HfZrAg in P4/nmm, neutral O$_{\mathrm{i}}$ center, vs. pure elements, 24 atoms/cell / MACE-MPA-0 (machine-learned potential) (remark: doubtful: it relaxed to a cell whose proportions differ from the given one's by over 8%) / E$_{form}$: -5.57 eV
IrCo3Ni2 in P3m1, (11-20) surface, 5.1 Å film / r²SCAN / WF: 4.55 eV
W$_2$CoPt(100) slab in I4/mmm, 7.5 Å thick / r²SCAN / WF: 4.65 eV
Nb$_4$CoAs in P4/mcc, neutral V$_{\mathrm{Co}}$ center, vs. pure elements, 24 atoms/cell / HSE06 (remark: doubtful: it includes the strain energy of another functional's geometry) / E$_{form}$: 2.52 eV
Cu$_8$Ge(100) slab in I4/mmm, 7.6 Å thick / LDA / WF: 4.87 eV
TlAt(001) slab in Fm$\bar{3}$m, 7.0 Å thick / HISS (remark: doubtful: the k-points may have missed a band edge, or a crossing of bands) / computed band gap: 3.06 eV
Ca$_2$MgZnN in P4/mmm / MGGAC / computed band gap: 0.00 eV
Ta$_2$NbN$_3$ in P6$_3$/mmc, neutral V$_{\mathrm{Ta}}$ center, 48 atoms per supercell / HSE06 / DOS near E$_F$ (about ±0.4 eV): 0.230 states/eV per atom
TaNiGe in Pnma, (001) surface, 3.6 Å film / PBEsol+DMFT / largest screened d-shell local moment in the paramagnetic phase: 0.068 μB / instantaneous d-shell moment (maximum over sites): 1.013 μB / quasiparticle mass renormalisation: 1.125
ordered Nb$_{0.75}$Ta$_{0.25}$ in Fmmm / r²SCAN / lattice parameter along the a axis: 6.618 Å / b lattice parameter: 6.607 Å / lattice parameter c: 13.18 Å / D$_{calc}$: 10.59 g/cm^3 / average nearest-neighbor distance ⟨d$_{NN}$⟩: 2.847 Å / average bond length from Ta to its 8 closest atoms: 2.860 Å
TiSn3NbS10 in P3m1, neutral S vacancy (site 8 of 10), 45-atom cell / rVV10 / DOS near E$_F$ (about ±0.4 eV): 0.340 states/eV per atom
La$_3$YO$_6$ in R$\bar{3}$, Hf$_{\mathrm{Y}}$ center (site 1 of 2), site fraction 1/4 / r²SCAN / lattice parameter along the a axis: 10.12 Å / lattice parameter c: 11.75 Å / mean dopant–neighbour distance over the 6 closest atoms: 2.105 Å / relative variation of the volume per atom: -0.839 %
LiHZnCO$_4$ in Pmn2$_1$, P$_{\mathrm{O}}$ center (site 3 of 4), site fraction 1/16 / HSE06 / lattice parameter along the a axis: 3.336 Å / b lattice parameter: 5.516 Å / lattice parameter c: 9.733 Å / average distance from the dopant site to its nearest neighbor: 1.823 Å / relative variation of the volume per atom: 5.605 %
ZnGeO$_3$ ilmenite, Ta$_{\mathrm{Zn}}$ center, site fraction 1/8 / r²SCAN / lattice parameter along the a axis: 5.063 Å / lattice parameter c: 13.97 Å / mean dopant–neighbour distance over the 3 closest atoms: 1.965 Å / relative variation of the volume per atom: 4.777 %
PdAg$_4$Zn$_5$ in P4/mmm / HSE12s / computed band gap: 0.00 eV
Ta$_2$W$_3$Mo$_2$(10$\bar{1}$1) slab in R$\bar{3}$m, 11.4 Å thick / LDA (remark: doubtful: it includes the strain energy of another functional's geometry) / surface energy per unit area: 3.89 J m⁻²
SrPt$_2$SnAs(010) slab in P2$_1$/m, 8.9 Å thick / rMS-RPBEl (remark: doubtful: it includes the strain energy of another functional's geometry) / surface energy per unit area: 0.66 J m⁻²
ScZrRuIr(110) slab in F$\bar{4}$3m, 9.1 Å thick / r²SCAN / surface energy per unit area: 2.19 J m⁻²
NiO in Fm$\bar{3}$m / WC (remark: not the ground state; doubtful: the moment doesn't fit the electron count, so bands are partly filled on this k-mesh) / highest spin magnetic moment among all atomic sites: 1.343 μB; vs experimental value: ordered moment = 1.8 μB (rock salt, for Ni, approximate)
ZrPbO4 in I41md / MACE-MPA-0 (machine-learned potential) / average volume per atom: 14.1 Å^3/atom
KCdBiCl$_6$(11$\bar{2}$0) slab in P312, 10.4 Å thick / HSE06 / surface energy per unit area: 0.17 J m⁻²
Ti$_4$FeZn in P4/mmm / HSE06 / computed band gap: 0.00 eV
TaCu$_5$, (101)-oriented film, approximately 10 Å in thickness, {301}-oriented in the parent tetragonal frame, rhodium in place of the outermost copper / HSE06 / DOS near E$_F$ (about ±0.2 eV): 0.453 states/eV per atom
Rh$_2$Co$_3$(10$\bar{1}$1) slab in R$\bar{3}$m, 4.5 Å thick / r²SCAN / average nearest-neighbor distance ⟨d$_{NN}$⟩: 2.415 Å / slab thickness d between the centres of the outermost atoms: 3.745 Å / shortest nearest-neighbor distance: 2.371 Å